First-principles data

Within PBE, LiNa₅As₂ (Pmmn) is found to have a formation energy per atom of -0.46 eV per atom. Mn₄Rb₂S₅ (C2/m) was studied in PBE, where its mean atomic volume equals 25.8 Å³ per atom. SrKH₃ (P4/nmm) was studied in PBE, where its mean atomic volume equals 18.1 Å³ per atom. Ga₂MnI₈ (C2/m) was studied in r²SCAN+U+rVV10, where its mean atomic volume equals 39.0 Å³ per atom. Co2Ni3Ga6 (P4/mmm) was studied in r²SCAN, where its compression modulus equals 156 GPa. Within r²SCAN, Ba2BiNbO6 (Fm-3m) is found to have a mass density of 7.01 g/cm³, an E_hull (compound itself excluded from the hull) of 38 meV atom⁻¹ and an atomization energy per atom of 5.66 eV per atom. Be₃Ir₂Rh₂B (Cmmm) was studied in PBE, where its calculated energy gap equals 0.00 eV. YBaAgSe₃ (Cmcm) was studied in PBE, where its formation energy per atom equals -1.57 eV per atom. Fe₄Rb₃Cl₁₂ (R-3) was studied in r²SCAN+U, where its net magnetic moment μ equals 0.00 Bohr magnetons per atom. Within r²SCAN, RbNaCrO4 (Cc) is found to have a mass density of 2.88 g/cm³, an E_hull (compound itself excluded from the hull) of 28 meV atom⁻¹ and an atomization energy per atom of 4.46 eV per atom. Within r²SCAN+rVV10, Th₂CaBr₆ (C2/m) is found to have a mean atomic volume of 31.0 Å³ per atom. Within HSE06, CrLiSe₂ (P-3m1) is found to have a calculated minimum direct band gap of 2.06 eV.